First-principles data

We ran ωB97M-V/SMD//B3LYP-D4 on the transition state in the aqueous cleavage of the Ge-Ge bond of Ge(GeH3)(SiH3)(OH)-GeH3 (a cluster model of SiGe) by water (3 further explicit waters, in pure water, direct path with no adduct; at this point: Ge-O forms, Ge-Ge breaks and H transfer) and found that its Ge–Ge(leaving group) Wiberg bond index is 0.17, its IAO charge on the central Ge atom is 0.80 e, its intrinsic atomic orbital (IAO) charge of the departing germanium is -0.36 e and its Wiberg bond index of the forming Ge–O bond is 0.52. When the first transition state in the aqueous cleavage of the Ge-Ge bond of GeH(GeH3)(SiH3)-GeH3 (a cluster model of SiGe) by water (3 further explicit waters, in pure water, direct path with no adduct; at this point: 2 Ge-O bonds form and Ge-Ge breaks) is calculated with ωB97M-V/SMD//B3LYP-D4, the Ge–Ge(leaving group) Wiberg bond index is 0.04, the IAO charge on the central Ge atom is 0.46 e and the intrinsic atomic orbital (IAO) charge of the departing germanium is -0.39 e. We ran ωB97M-V/SMD//B3LYP-D4 on the first transition state in the aqueous cleavage of the Ge-Ge bond of Ge(OGeH3)3-GeH3 (a cluster model of germanium under its native oxide) by water (3 further explicit waters, in pure water, associative path; at this point: Ge-O forms and 2 H transfers) and found that its Ge–Ge(leaving group) Wiberg bond index is 0.89, its IAO charge on the central Ge atom is 1.31 e, its intrinsic atomic orbital (IAO) charge of the departing germanium is 0.23 e and its Wiberg bond index of the forming Ge–O bond is 0.44. We ran ωB97M-V/SMD//B3LYP-D4 on the second transition state in the aqueous cleavage of the Ge-Ge bond of GeH(GeH3)F-GeH3 (a cluster model of germanium) by HF (3 further explicit waters, etchant at 1 mol/L, associative path; at this point: Ge-Ge breaks) and found that its Ge–Ge(leaving group) Wiberg bond index is 0.14, its IAO charge on the central Ge atom is 1.09 e and its intrinsic atomic orbital (IAO) charge of the departing germanium is -0.33 e. We ran ωB97M-V/SMD//B3LYP-D4 on the intermediate in the aqueous cleavage of the Ge-Ge bond of GeF3-GeH3 (a cluster model of germanium) by OH⁻ (3 further explicit waters, etchant at 1 mol/L, associative path; at this point: adduct) and found that its Ge–Ge(leaving group) Wiberg bond index is 0.91, its IAO charge on the central Ge atom is 1.44 e, its intrinsic atomic orbital (IAO) charge of the departing germanium is 0.27 e and its Ge-O WBO (newly formed bond) is 0.72. We ran ωB97M-V/SMD//B3LYP-D4 on the second intermediate in the aqueous cleavage of the Ge-Ge bond of GeF3-GeH3 (a cluster model of germanium) by HF2⁻ (3 further explicit waters, etchant at 1 mol/L, associative path; at this point: adduct) and found that its Ge–Ge(leaving group) Wiberg bond index is 0.87, its IAO charge on the central Ge atom is 1.51 e and its intrinsic atomic orbital (IAO) charge of the departing germanium is 0.19 e. We ran ωB97M-V/SMD//B3LYP-D4 on the second transition state in the aqueous cleavage of the Ge-Ge bond of Ge(GeH3)(OH)2-GeH3 (a cluster model of germanium) by HF with H3O⁺ (3 further explicit waters, etchant at 1 mol/L, its parts already together, associative path; at this point: Ge-Ge breaks and 2 H transfers) and found that its Ge–Ge(leaving group) Wiberg bond index is 0.08, its IAO charge on the central Ge atom is 1.37 e and its intrinsic atomic orbital (IAO) charge of the departing germanium is -0.37 e. When GeH(GeH₃)(OH)-GeH₃ dissolved in water (before any attack on the bond shown by the dash) is calculated with ωB97M-V/SMD//B3LYP-D4, the Ge–Ge(leaving group) Wiberg bond index is 0.96, the IAO charge on the central Ge atom is 0.59 e, the intrinsic atomic orbital (IAO) charge of the departing germanium is 0.25 e, the energy of the highest occupied molecular orbital is -9.004 eV and the energy of the lowest unoccupied molecular orbital (which may be diffuse) is 1.026 eV.